{"formula": "(Ge)(O)(Si)Si dangling-bond center, with the DB on the central Si, near the SiO2/Si0.5Ge0.5(001) interface (Si0.5Ge0.5 coherently strained to Si)", "case": "0.7 Å into the Si0.5Ge0.5 from interface 2, total charge -1, reaction: Si-H → H in one of that atom's back bonds", "xc": "DFT-r2SCAN", "remark": "one path at one site in one model; a carrier stays in the bands, so the reacting atoms have another charge; the same calculation in HSE06 missed its lab check", "Ea (forward) [eV]": 1.83, "Ea,rev [eV]": 0.07, "ΔE = E_final − E_initial [eV]": 1.76}
{"formula": "the aqueous cleavage of the Si-Si bond of SiH2F-SiH3 (a cluster model of silicon) by F⁻ with NH4⁺", "case": "3 further explicit waters, etchant at 1 mol/L, its parts already together, associative path", "xc": "r2SCAN-D4/SMD//B3LYP-D4", "remark": "this method missed its lab check", "largest free energy barrier at 25 °C measured from the reactants or any preceding minimum [kJ/mol]": 66.5, "per-bond log10 TST rate (rate in s⁻¹) for 1 M preassociated etchant at T = 25 °C": 1.1}
{"formula": "zinc-blende ZnTe", "case": "molybdenum on the zinc site", "xc": "G0W0 from r2SCAN + r2SCAN+rVV10 relaxation energies", "remark": "spin-orbit coupling matters here, and is left out; less sure for a partly filled d or f shell; a charge may not be stable; not converged with the cell's size; not checked against measurements", "(-/2-) defect level above the top of the valence band [eV]": 2.48}
{"formula": "diffusion of the pair of substitutional Co and a vacancy on Si sites along the (114)[1-10] symmetric tilt grain boundary in C11b MoSi2", "xc": "DFT-r2SCAN", "remark": "not checked against measurements; may be too low, as the bulk's cell is small", "energy change on moving the defect from bulk MoSi2 to the boundary (negative if energetically favourable) [eV]": -5.23}
{"formula": "cross-layer V_S–Te_S complex in freestanding single-layer 2H-WS2", "xc": "r2SCAN+rVV10", "remark": "such values missed their lab check", "(0/-) defect level above the top of the valence band [eV]": 1.81, "(0/-) defect level below the bottom of the conduction band [eV]": 0.16, "vacuum-aligned ε(0/-1) [eV]": -4.14}
{"formula": "OH⁻ attack on a Hf(OH)3-OHf(OH)3 cluster representing HfO2 with Hf–O bond rupture in aqueous medium", "case": "hydrolysis in 1 M etchant with 6 extra explicit solvent waters", "xc": "r2SCAN-D4/SMD//B3LYP-D4", "remark": "this method missed its lab check; the change with temperature is unreliable; the metal has fewer neighbors than in many solids, so may react far more easily than its film; the metal may hold too few waters; ωB97M-V's barriers on metals are below measured ones; forms with a further bridge, which can be much lower, were left out", "log₁₀(k_TST/s⁻¹) per bond (80 °C, [etchant] = 1 M)": 5.9}
{"formula": "zinc-blende aluminium phosphide", "sg": "F-43m, cubic", "case": "manganese on the aluminum site", "xc": "DFT-HSE06", "remark": "this method missed its lab check", "highest stable defect charge state [e]": 1, "lowest stable charge state [e]": -1}
{"formula": "interstitial O near the interface of amorphous HfO2 on amorphous InGaZnO4", "case": "0.7 Å into the amorphous InGaZnO4 from interface 2, bonded to 1 Hf + 1 In + 1 O at charge +1, bonded to 2 Hf + 1 In at charge -2", "xc": "HISS", "remark": "one site in one model; the glass itself may hold the carrier; the defect moves or rebonds away from this site; the same calculation in HSE06 missed its lab check", "(0/-2) charge transition level above the VBM of amorphous InGaZnO4 [eV]": 3.10}
{"formula": "CN adsorbed on C-precovered Mo(321) with 9.0 C atoms per nm²", "case": "surface cell area 1.11 nm²", "xc": "rev-vdW-DF2", "remark": "this method missed its lab check on clean surfaces; the surface itself rearranges; the search may have missed a lower arrangement of the layer; may include a further rebuilding of the surface", "E_form (ref. CH4(g), NH3(g), H2(g)) [eV]": 0.93, "adsorption energy penalty vs. the clean surface (positive = weaker binding) [eV]": 0.58}
{"formula": "bare hexagonal La2O3(0001)", "case": "Si atom (in SiH3; bonded to 3 H, and to 2 La of the surface) of reacted Si2H6 (split into SiH3 (on O) and SiH3 (on La)), coverage 0.83 per nm²", "xc": "HSE06 ΔSCF on r2SCAN+rVV10 geometries", "remark": "not checked against measurements; other products may be lower; a little less sure, as it converged slowly", "Si 2p3/2 core-level shift with respect to Si bound to 3 H and another Si in gaseous Si2H6 [eV]": -2.77}
{"formula": "Sb-doped 2H-WSe2 (P63/mmc) with 1% of Se sites substituted (3.2×10²⁰ cm⁻³)", "case": "non-SOC calculation, bulk layered phase, ordered array of charge-neutral dopants, undoped lattice constants from r2SCAN+rVV10", "xc": "TASK on r2SCAN+rVV10 geometries", "remark": "the same calculation in HSE06 missed its lab check", "computed Eg(charged) − Eg(neutral) for the undoped host with as many holes in jellium [eV]": 0.002}
{"formula": "SiH3I* → SiH3* + I* on the Ni/Si-terminated NiSi(010) surface (lattice parameters b < a < c)", "xc": "harmonic transition-state theory on optB88-vdW//rev-vdW-DF2", "remark": "the same calculation in rev-vdW-DF2 missed its lab check on barriers; it probably has a faster way to split", "base-10 logarithm of the forward reaction rate constant in s⁻¹ at 200 °C": 12.3, "base-10 logarithm of the forward reaction rate constant in s⁻¹ at 300 °C": 12.4, "base-10 logarithm of the forward reaction rate constant in s⁻¹ at 400 °C": 12.4, "log10 of the reaction probability per incident gas molecule at 300 °C": 0.0}
{"formula": "Co_i in amorphous Al3O3N", "case": "in the 0 charge state, mean over the most stable site of each cell", "xc": "DFT-r2SCAN", "remark": "this method missed its lab check; a learned potential made the glass", "distance from Co to its nearest neighbor [Å]": 1.89}
{"formula": "Ge(111) surface with each topmost Ge atom bonded to one H atom", "case": "etch step (*Ge)GeHF2 → *GeF + GeHF(g) (GeHF leaving), 1.25 nm² surface cell", "xc": "HSE06-D3(BJ)//r2SCAN+rVV10", "remark": "its k-points omit Γ, so the gap may be too wide", "computed pre-reaction bandgap of the thin slab with surface states [eV]": 1.82, "E_HOMO − E_vac of the slab before reaction [eV]": -5.26, "LUMO level of the slab before the etch step (E_vac = 0) [eV]": -3.44, "computed E_LUMO − E_HOMO of the reacted thin slab (surface states counted, any gas product removed) [eV]": 1.81, "top of the slab's occupied states relative to vacuum at the end of the step, with any evolved gas removed [eV]": -5.17, "lowest unoccupied eigenvalue of the reacted slab, referenced to the vacuum level, with no gas-phase products present [eV]": -3.36}
{"formula": "amorphous In-Zn oxide (In:Zn = 2:1)", "case": "O atom (bonded to 3 In at 2.04 to 2.09 Å) (the lower in coupling of 2 such), defect-free, quenched sample 3", "xc": "LAK on r2SCAN geometries", "remark": "such values missed their lab check; a learned potential made the glass", "electric quadrupole coupling constant C_Q of the O-17 nucleus [MHz]": 4.63}
{"formula": "zinc-blende Si0.5Ge0.5", "case": "cobalt on the silicon site, an ordered alloy, charge 0, spin 1/2, about C3v symmetry, nucleus: Si with 4 Ge at 2.39 to 2.41 Å, 3.97 Å from the atom with the most spin, mean of 3 alike", "xc": "DD-PBE0 on HSE06 geometries", "remark": "may be spin-contaminated; the isotropic part lacks core polarization", "²⁹Si Fermi contact term [MHz]": -19.8, "²⁹Si dipolar hyperfine coupling T (A∥ = a_iso + 2T) [MHz]": -3.08}